Computed values

We ran HSE06 (relaxed in HSE06) on F on O's site in amorphous Ga-Zn oxide (Ga:Zn = 1:2) (at an O site originally bonded to Ga at 1.77 Å, Zn at 1.90 Å, Zn at 1.96 Å) (remark: a learned potential made the glass; not checked against measurements; one site in one model; the ion has left its site, so it's more like an interstitial near a neutral vacancy) and found that its E_c − ε(+1/−1) is -0.41 eV. When gaseous HfOF (name: fluorooxohafnium) is calculated with G0W0@ωB97X-D3(BJ)//ωB97X-D3(BJ) (remark: not checked against measurements), the negative of the energy of occupied level 1 relative to vacuum, counted from the highest, degenerate levels grouped is 8.0 eV, the negative of the energy of occupied level 2 relative to vacuum, counted from the highest, degenerate levels grouped is 11.3 eV, the negative of the energy of occupied level 3 relative to vacuum, counted from the highest, degenerate levels grouped is 11.4 eV, the negative of the energy of occupied level 4 relative to vacuum, counted from the highest, degenerate levels grouped is 14.8 eV, the negative of the energy of occupied level 5 relative to vacuum, counted from the highest, degenerate levels grouped is 15.4 eV and the negative of the energy of occupied level 6 relative to vacuum, counted from the highest, degenerate levels grouped is 26.4 eV. We ran ωB97M-V//r²SCAN+rVV10 on SiH2I2 adsorbed on hydroxylated bixbyite In2O3(111), with 3.4 bridging OH per nm² (coverage 0.56 per nm², intact) (remark: not checked against measurements; at best metastable, as a reacted form is lower in r2SCAN+rVV10) and found that its adsorption energy E_ads (negative = exothermic) is -1.47 eV. When the H_i–Sc_Zr complex in monoclinic ZrO2 (charge -1, spin 1/2, about C1 symmetry, nucleus: O with 4 Zr at 2.16 to 2.28 Å, 3.98 Å from the atom with the most spin) is calculated with DD-PBE0 on HSE06 geometries (remark: this charge is never the stable one), the isotropic ¹⁷O hyperfine constant A_iso is -0.80 MHz, the axial component of the ¹⁷O hyperfine tensor, (A∥ − A_iso)/2 is -2.78 MHz and the site spin magnetisation (Voronoi-cell integration) is 0.023 electrons. When the reaction Si3H8* → SiH3SiH2SiH2* + H* on Si-terminated CoSi2(111) precovered with 1.3 iPr-amd per nm² (1.49 nm² cell, iPr-amd: N,N'-diisopropylacetamidinate) is calculated with RPBE//rev-vdW-DF2 (remark: the clean surface's cell may differ in width; the clean surface's value is doubtful), the change in transition-state energy from the clean surface, with both energies relative to the gas is 1.19 eV. We ran ωB97M-V//ωB97X-D3(BJ) on the gas-phase conversion of RuCl4 to RuCl3I via protonolysis by HI with release of HCl (remark: this method missed its lab check on transition metals' reaction enthalpies; a ground state's spin is unsure) and found that its ΔH_r(T = 298 K) is -34.2 kJ/mol, its Gibbs free energy of reaction at 100 °C and 1 bar is -36.4 kJ/mol, its Gibbs free energy of reaction at 200 °C and 1 bar is -36.8 kJ/mol, its Gibbs free energy of reaction at 300 °C and 1 bar is -37.1 kJ/mol and its Gibbs free energy of reaction at 400 °C and 1 bar is -37.5 kJ/mol. When Pd in place of one Rh atom 2.2 Å below the stepped Rh(211) surface is calculated with BEEF-vdW on rescaled rev-vdW-DF2 geometries (remark: the same calculation in rev-vdW-DF2 missed its lab check on pure metals), the reaction energy ΔE for host + Pd(s) → Pd-substituted host + Rh(s) is 0.28 eV and the segregation energy relative to the equivalent site 4.5 Å below the surface (negative if this site is favored) is -0.04 eV. We ran ωB97X-D3(BJ) on the reactant complex of the gas-phase ligand exchange Ni(acac)2 + Al(CH3)3 → Ni(acac)(CH3) + Al(acac)(CH3)2 (triplet; acac: acetylacetonate) and found that its internuclear distance R(Ni–Al) of the additional bond between the two reactant fragments is 2.54 Å, its Mayer bond order of the additional Ni–Al bond between the two reactants is 0.17, its internuclear distance R(Ni–C) of the additional bond between the two reactant fragments is 2.57 Å, its Mayer bond order of the additional Ni–C bond between the two reactants is 0.19, its Hirshfeld charge of the first reactant fragment is 0.12 e and its spin density summed over the first reactant's atoms is 1.92. When Ru on Cd's site in zinc-blende CdTe (F-43m) is calculated with r²SCAN+rVV10 with HSE06 band edges, the zero-phonon line for electron capture in charge state +1 is 0.86 eV, the d_FC (electron capture, initial charge state +1) is 0.23 eV, the average phonon energy ⟨ħω⟩ for electron trapping at a defect of charge +1 is 14 meV, the Huang–Rhys factor (lower bound) for electron capture in the +1 charge state is 16.2, the classical barrier height E_b for radiationless electron capture at defect charge +1 is 0.45 eV and the emission bandwidth at room temperature for electron capture by a center of charge +1 is 0.26 eV. We ran DFT (r2SCAN) on a near-interface V_Si at SiO2/4H-SiC(11-20) (at a depth of 6.8 Å in the 4H-SiC from interface 1, site bound to 4 C) (remark: one site in one model; the same calculation in HSE06 missed its lab check) and found that its U_eff (q = -2) is 0.39 eV and its U_eff (q = -3) is 0.44 eV. When a Si atom (in ClH2Si; bonded to 2 H and Cl, and to 2 Cu of the surface) of reacted SiH2Cl2 (split into ClH2Si (on Cu) and Cl (on Cu)) on adsorbate-free Cu(100) (surface coverage 0.99 nm⁻²) is calculated with r²SCAN ΔSCF on r²SCAN+rVV10 geometries (remark: not checked against measurements; other products may be lower), the vacuum-referenced Si 2p3/2 binding-energy shift (work function of the adsorbate-free surface added) vs. gas-phase SiH2Cl2 (Si bonded to 2 H and 2 Cl) is -3.86 eV, the Si 2p3/2 initial-state CLS (vs. Si bonded to 2 H and 2 Cl in gas-phase SiH2Cl2, adsorbate-free surface work function added) is -0.56 eV and the final-state (screening) part of the Si 2p3/2 shift (relative to Si bonded to 2 H and 2 Cl in gaseous SiH2Cl2, after adding the adsorbate-free surface's work function) is -3.30 eV. When an O atom (bonded to 3 Ga; 2.86 Å from the defect) at interstitial H (charge -1; as a hydroxyl; nearest metals Ga at 2.4 Å, Ga at 2.6 Å, Ga at 2.7 Å, Ga at 2.7 Å and Ga at 2.8 Å) in amorphous In-Ga oxide (In:Ga = 1:5) is calculated with DFT (r2SCAN) (remark: such values missed their lab check; a learned potential made the glass; metals trap two of the electrons, and in HSE06 such forms are almost never as stable as charge +1), the NQCC C_Q for ¹⁷O is 6.27 MHz and the quadrupolar asymmetry is 0.29. When a Si atom (bonded to 1 H at 1.48 Å, 2 O at 1.64 to 1.65 Å and 1 Si at 2.31 Å; bonded to the added H; 0.2 Å into the Si0.5Ge0.5 from the interface) at interstitial H (charge 0; spin moment 1 μB; 0.6 Å into the amorphous SiO2 from the interface) in a stack of Si0.5Ge0.5(001)/SiO2 heterostructure with the Si0.5Ge0.5 epitaxially strained to Si is calculated with HSE06 ΔSCF (remark: atoms' shifts narrowly missed their lab check; one small model of the interface; the alloy is an ordered stand-in; the mean of any spin-split line; includes a wider rearrangement of the stack; the frozen core made Si's shifts 12% too large in test molecules), the ΔE_B(Si 2p) relative to the same atom in the defect-free system is -0.25 eV. When the band of the Mo-O stretch of O bonded to Mo (one mode per cell) at the reacting site before the step O-MoOCl3* + H2O → O-MoOCl2(OH)* + HCl (earlier: MoOCl4 binds at O-H and loses Cl as HCl) on Q³ α-cristobalite SiO2(101) surface (4.9 SiOH nm⁻²) (cell covering 1.6 square nanometres) is calculated with r²SCAN+rVV10, the mean bond length ⟨r⟩ of the stretching bonds is 1.652 Å and the Cartesian interatomic force constant along the bond is 55.6 eV/Å². When the recoil ejection of MoO from the surface of Mo(110), with half a layer of O in threefold hollows (2×1), then modified (added F: 7.2 per nm²) (kick along the outward normal to the group MoO as a whole with ligands that it shared with its neighbours, which has 10 Mo-Mo, 1 Mo-F, 1 Mo-O and 2 O-Mo bonds to the surface and whose Mo lies 1.42 Å below the highest atom, 1.12 nm² cell at 0 K, one trajectory after a recoil of 15.35 eV, the departing fragment being the kicked atoms with any ligands that hung on them, less any that have broken away) is calculated with r²SCAN molecular dynamics, the M_frag (atomic spheres) at 106.93 fs is 3.65 Bohr magnetons, the M_frag (atomic spheres) at 135.6 fs is 3.70 Bohr magnetons, the M_frag (atomic spheres) at 167.26 fs is 4.02 Bohr magnetons and the M_frag (atomic spheres) at 206.31 fs is 3.79 Bohr magnetons. When the HF/HCl-driven Si-O bond-breaking step of Si(OH)2-O within the strained SiO2 model ring Si(OH)2O(SiH2O)2, in water (3 extra explicit H2O, [preassociated etchant] = 1 M, associative mechanism) is calculated with LC-ωPBE-D3(BJ)/SMD//B3LYP-D4 (remark: this method missed its lab check; the change with temperature is unreliable), the log10 of the Eyring rate constant per bond (s⁻¹) at 80 °C and 1 M preassociated etchant is 2.2. When the V_O–C_O complex in monoclinic HfO2 (O sites: CN = 4 to Hf, d_avg = 2.20 Å, and CN = 3 to Hf, d_avg = 2.08 Å, M = 0 μB (q = +2), 1 μB (q = +1), metastable at q = +1) is calculated with HISS (remark: it has rearranged away from the named sites; one charge is never the lowest (negative U); such values missed their lab check), the vertical PL energy, conduction band electron captured by the defect at q = +2 is 0.21 eV and the E_abs for electron photoemission to the conduction band from q = +1 (vertical) is 2.96 eV. We ran DD-PBE0 on HSE06 geometries on W_i in alpha-GaN (charge +2, spin 1, about Cs symmetry, nucleus: Ga with 4 N at 1.93 to 2.00 Å, 4.54 Å from the atom with the most spin) (remark: the isotropic part lacks core polarization) and found that its A_iso(⁶⁹Ga) is 45.4 MHz and its Ga-69 dipolar hyperfine constant A_dip (A∥ = A_iso + 2A_dip) is 2.79 MHz. When an O atom (bonded to 1 In, 1 Ga and 1 Zn; 2.91 Å from the defect) at interstitial H (charge -1; as H on metal; nearest metals Ga at 1.7 Å, In at 1.8 Å, Zn at 3.0 Å, In at 3.0 Å and Zn at 3.1 Å) in amorphous In-Ga-Zn oxide (In:Ga:Zn = 2:1:2) is calculated with DFT (r2SCAN) (remark: such values missed their lab check; a learned potential made the glass; usually not the lowest form at this charge; includes a lasting rearrangement of the glass), the NQCC C_Q for ¹⁷O is 5.61 MHz and the quadrupolar asymmetry is 0.09. When the etch step *AlCl2 + HCl(g) → *AlCl2-Cl + H (on 1 O) (HCl splitting its H-Cl bond; once the site has reacted with 2 HCl) on bare amorphous Al2O3 (at a site with one Al that starts bonded to O at 1.84, O at 1.87, O at 1.90, Cl at 2.12 and Cl at 2.39 Å, 1.11 nm² cell) is calculated with r²SCAN+rVV10 (remark: one patch of a glass that a learned potential made), the Al-Cl distance at the transition state (a bond that the reaction forms) is 3.05 Å and the chlorine–hydrogen separation in the transition state for the bond that breaks is 1.37 Å. When the reaction C2H6* → 2 CH3* on Sc/Si-terminated ScSi(010) (axes c < a < b) is calculated with RPBE//rev-vdW-DF2 (remark: not checked against measurements), the reaction energy with each species adsorbed separately is 0.06 eV. We ran r²SCAN+rVV10 on r²SCAN geometries on one excess W atom in hydrogenated a-Si with 10% H (energetically preferred site of each cell, arithmetic mean over cells) (remark: not checked against measurements; a learned potential made the glass; charge or spin leaves the guest in some cells; an electronic state is unsure) and found that its ε(+2/+1) − E_v is 0.01 eV. When a single Na atom adsorbed on monolayer 1T-PtSe2 is calculated with transition-state theory on rev-vdW-DF2 with r²SCAN+rVV10's prefactor (remark: the same calculation in r2SCAN+rVV10 missed its lab check on barriers), the site-to-site jump frequency per path along the easiest direction at 25 °C is 6.8e+10 s⁻¹. We ran hybrid DFT (HSE06) on Ir on Ga's site in beta-Ga2O3 (C2/m) (on the 4i site with 6 O neighbours at a mean 2.00 Å, with the pure elements as reservoirs) (remark: a hybrid suits this metal reservoir poorly; not checked against measurements) and found that its formation energy at the VBM for charge state +2 is 0.13 eV.